Simulation summary

formula  system  functional  remark  E_B(Co 2p3/2) − E_B(substrate Co 2p3/2) [eV]
bare (0001)-oriented cobalt surface  surface Co atom (bonded to 9 Co, and to C of the adsorbate; 0.1 Å above the adsorbate-free surface's top heavy atom; one of 2 alike) beside the adsorbed product of the step OMe* → O* + CH3* (earlier: OMe is adsorbed alone), coverage 1.19 per nm²  RPBE ΔSCF on r²SCAN+rVV10 geometries  the product may have lower forms; about the mean of a spin-split line  -0.09